Simulation summary

## rhombohedral VLiCl6 (R-3)
r2SCAN+rVV10 results
formation energy: -1.44 eV/atom

## orthorhombic Mo2C8O2NCl4 (Amm2)
r2SCAN+rVV10 results
formation energy: -0.67 eV/atom

## trigonal Nb6Al2O11 (P-3m1)
hybrid DFT (HSE06) results
formation energy: -2.61 eV/atom

## monoclinic Hf2BiPrO7 (P21)
DFT (r2SCAN) results
formation energy: -3.19 eV/atom

## tetragonal Zn2LiCsTe3 (P42/mmc)
r2SCAN+rVV10 results
formation energy: -0.82 eV/atom

## orthorhombic Zn2CdMg2Se5 (Imm2)
r2SCAN+rVV10 results
formation energy: -1.04 eV/atom

## triclinic SnTi3O7 (P-1)
DFT (r2SCAN) results
formation energy: -2.94 eV/atom

## orthorhombic TaMg2N3 (Cmc21)
DFT (PBEsol) results
formation energy: -1.12 eV/atom